Crystal  Symmetry  Method  E_f [eV atom⁻¹]
C5N10RbY3  C2/c  r²SCAN  -0.89